Calculated properties

(0001) Y$_2$Zn$_2$Te surface (P$\bar{6}$m2, No. 187) / RPBE / adsorption energy of O by RPBE: -2.75 eV / adsorption energy of C by RPBE: 2.08 eV / adsorption energy of C less that of O by RPBE: 4.83 eV